calcium iodide CaI2 (P-3m1, No. 164) by revTPSS (remark: it relaxed far from the starting structure) => lattice constant a 4.520 Å, lattice constant c 8.788 Å; vs experiment: a = 4.48 Å (CdI2 type)
C15 HoRh2 by r2SCAN+D3 => lattice constant a 7.425 Å; vs experiment: a = 7.426 Å (C15 Cu2Mg type)